Simulation summary

- HfCp(NMe2)3 adsorbed on α-cristobalite SiO2(101) with 2.4 OSiMe3 and 2.4 OH per nm², coverage 0.61 per nm², intact: r2SCAN+rVV10 (remark: distant slab atoms move, so it may depend on the cell's size; one of several forms of this termination) nearest nonbonded approach of adsorbate Hf to surface H 3.50 Å, largest change in d(Hf–C) from the free to the adsorbed molecule -0.059 Å, largest change in d(Hf–N) from the free to the adsorbed molecule 0.025 Å